Simulation summary

## Zn2In2S5 in R3m, no. 160
r2SCAN+rVV10 and r2SCAN results
largest shear thickness coupling k2: 3.5 %
largest clamped film e31f: 0.26 C/m²
largest harvesting figure: 0.5 GPa

## α-zirconium tungstate
r²SCAN results
strongest infrared line: 733 cm-1
strongest infrared line's intensity: 5297 km/mol
total infrared intensity: 14795 km/mol
highest polar longitudinal frequency: 1036 cm-1

## Ba3Gd4O9 in R3, no. 146
r²SCAN results
net magnetic moment: 0.0 μB per atom

## SrTiGeO5 in P21/c, no. 14, electrons in the conduction band
r2SCAN+SOC results
Seebeck coefficient at 600 K (doping 1e+18 per cm³): -694 μV/K
Seebeck coefficient at 600 K (doping 1e+19 per cm³): -496 μV/K
Seebeck coefficient at 600 K (doping 1e+20 per cm³): -304 μV/K
Seebeck coefficient at 600 K (doping 1e+21 per cm³): -141 μV/K

## Ag4HgGe2S7 in Cc, no. 9
r²SCAN results
electronic permittivity: 7.19
ionic permittivity: 6.22
refractive index: 2.68
birefringence: 0.136
reflectance below the gap: 0.209
electronic polarisability: 51.1 Å³ per formula unit

## HoPt2In in P63/mmc, no. 194
r²SCAN results
mean phonon frequency (Ho): 101 cm-1
mean phonon frequency (Pt): 92 cm-1
mean phonon frequency (In): 134 cm-1

## MnIn2TiO6 in R3, no. 146
r2SCAN+U results
rms displacement along one axis at 298 K (Mn): 0.078 Å
rms displacement along one axis at 298 K (In): 0.068 Å
rms displacement along one axis at 298 K (Ti): 0.066 Å
rms displacement along one axis at 298 K (O): 0.078 Å

## tetragonal strontium hafnium oxide in I4/mcm, no. 140, electrons in the conduction band
HSE06+SOC results
highest power factor over relaxation time (with a coefficient of at least 100 microvolt per K, 300 K): 6.6 ×10¹⁰ W/(m K² s)
highest power factor over relaxation time (with a coefficient of at least 100 microvolt per K, 600 K): 25 ×10¹⁰ W/(m K² s)

## melilite-type Sr2ZnGe2OS6
r²SCAN results
mean longitudinal polar phonon: 35 meV

## In4AsP3 in P-43m, no. 215
r2SCAN+rVV10 and r2SCAN results
strongest infrared line: 301 cm-1
strongest infrared line's intensity: 2417 km/mol
total infrared intensity: 2874 km/mol
highest polar longitudinal frequency: 333 cm-1

## Pt2SeS in P-4m2, electrons
HSE06+SOC results
highest power factor over relaxation time (300 K): 12 ×10¹⁰ W/(m K² s)
highest power factor over relaxation time (600 K): 38 ×10¹⁰ W/(m K² s)
highest power factor over relaxation time (900 K): 70 ×10¹⁰ W/(m K² s)

## CdZnTeSe in R3m, no. 160
r2SCAN+SOC results
undoped Seebeck coefficient (a, 600 K): -387 μV/K
undoped Seebeck coefficient (a, 900 K): -280 μV/K
undoped Seebeck coefficient (c, 600 K): -788 μV/K
undoped Seebeck coefficient (c, 900 K): -528 μV/K